{"formula": "adsorbate-free GaN(10-10)", "case": "reaction GeH4(g) → GeH3* + H* (dissociative adsorption; GeH3 goes to the N atom and H to the Ga atom) at two top atoms that face each other across a trough (bare Ga and bare N), lateral cell area of 1.32 nm²", "xc": "HSE06-D3(BJ)//r2SCAN+rVV10", "remark": "r2SCAN+rVV10 missed its lab check on barriers", "E_a from the adsorbed state [eV]": 0.28, "E_TS relative to separated reactants [eV]": -0.29, "activation energy for the back reaction [eV]": 1.21}
{"formula": "the gas-phase protolysis TiH3Br + H2 → TiH4 + HBr", "xc": "collision-limit rate theory on ωB97M-V//ωB97X-D3(BJ)", "remark": "this method missed its lab check on rates; no saddle was found, and the real rate may be far lower", "upper limit to log10 of the reaction efficiency k/k_coll at 100 °C (high-pressure limit)": -27.2, "upper limit to log10 of the reaction efficiency k/k_coll at 200 °C (high-pressure limit)": -21.5, "upper limit to log10 of the reaction efficiency k/k_coll at 300 °C (high-pressure limit)": -17.8, "upper limit to log10 of the reaction efficiency k/k_coll at 400 °C (high-pressure limit)": -15.2}
{"formula": "wurtzite beryllium oxide", "sg": "No. 186", "case": "Ar at an interstitial site, atoms exchanged with reservoirs of the pure elements", "xc": "rev-vdW-DF2 with HSE06 band edges", "remark": "a lower state may be missing; not checked against measurements", "formation energy with the Fermi level at midgap [eV]": 12.50, "favoured charge state with the Fermi energy at the middle of the band gap [e]": 0.00}
{"formula": "wurtzite AlN:Si with 6.25% cation-site substitution and 2.08% of cation sites vacant for charge compensation", "case": "(0001) film, +1% epitaxial strain, one Al44Si3N48 SQS supercell", "xc": "r2SCAN+rVV10", "mean of the two in-plane normal stresses (positive in tension) [GPa]": 4.5}